r2SCAN+rVV10 gives CaNaK2Cl5 in #36 an E(VB) − E(VB−1) of 0.00 eV.
r2SCAN+rVV10 gives low-temperature PbTl3Br5 an E(VB) − E(VB−1) of 0.00 eV.
r2SCAN+rVV10 predicts that Sb4Se3S3 in P21/m has an E(VB) − E(VB−1) of 0.00 eV.
r2SCAN+rVV10 predicts that ZnRa2P2 in #72 has an E(VB) − E(VB−1) of 0.14 eV.
DFT (r2SCAN) predicts that Sc2YK3S6 in #12 has an E(VB) − E(VB−1) of 0.00 eV.
DFT (r2SCAN) gives Ga2Na4S5 in #14 an E(VB) − E(VB−1) of 0.00 eV.
r2SCAN+rVV10 predicts that Rb4AgAuAs2 in C2/m has an E(VB) − E(VB−1) of 0.39 eV.
DFT (r2SCAN) predicts that Ba3TeO4Cl2 in #38 has an E(VB) − E(VB−1) of 0.16 eV.
r2SCAN+rVV10 gives YPbKCl6 in #163 an E(VB) − E(VB−1) of 0.00 eV.
r2SCAN+rVV10 predicts that AgNaRbSb in #11 has an E(VB) − E(VB−1) of 0.11 eV.
r2SCAN+rVV10 gives Tl3CsCl4 in #65 an E(VB) − E(VB−1) of 0.29 eV.
r2SCAN+rVV10 predicts that CdSn2Br6 in R-3m has an E(VB) − E(VB−1) of 0.00 eV.
r2SCAN+rVV10 gives Tl3NaRb2Cl6 in #12 an E(VB) − E(VB−1) of 0.00 eV.
r2SCAN+rVV10 predicts that NiTb6Br10 in #2 has an E(VB) − E(VB−1) of 0.11 eV.
r2SCAN+rVV10 predicts that RbCaVS4 in P21/m has an E(VB) − E(VB−1) of 0.00 eV.
DFT (r2SCAN) gives MgPbO3 in #161 an E(VB) − E(VB−1) of 0.00 eV.
r2SCAN+rVV10 gives HgSrBr4 in #88 an E(VB) − E(VB−1) of 0.00 eV.
r2SCAN+rVV10 predicts that ordered W0.75Mo0.25S2 in #187 has an E(VB) − E(VB−1) of 0.08 eV.
DFT (r2SCAN) predicts that Zn3Ca4F14 in #189 has an E(VB) − E(VB−1) of 0.00 eV.
DFT (r2SCAN) gives Na4AgAuAs2 in C2/m an E(VB) − E(VB−1) of 0.08 eV.
r2SCAN+rVV10 predicts that InSbS3 in #62 has an E(VB) − E(VB−1) of 0.00 eV.
DFT (r2SCAN) predicts that KMgCl3 in Pnma has an E(VB) − E(VB−1) of 0.00 eV.
r2SCAN+rVV10 predicts that Ga2Cd5Se8 in #119 has an E(VB) − E(VB−1) of 0.00 eV.
DFT (r2SCAN) predicts that Ca3SiH2 in #63 has an E(VB) − E(VB−1) of 0.17 eV.